{"compound": "Pb7Br2F12", "space_group": "P-6", "method": "r²SCAN shifted to the HSE06 gap", "onset of direct absorption at 1 per μm [eV]": 5.25, "calculated onset above band gap [eV]": 0.06, "onset of direct absorption at 10 per μm [eV]": 5.49, "direct absorption at 589 nm [per μm]": 0.00, "efficiency of an ideal solar cell 0.5 μm thick by direct absorption [%]": 0.0}
{"compound": "Sr2Co(BO3)2", "space_group": "C2/m", "method": "r²SCAN+U shifted to the HSE06 gap", "onset of direct absorption at 1 per μm [eV]": 5.11, "calculated onset above band gap [eV]": 0.44, "onset of direct absorption at 10 per μm [eV]": 6.25, "direct absorption at 589 nm [per μm]": 0.00, "efficiency of an ideal solar cell 0.5 μm thick by direct absorption [%]": 0.0}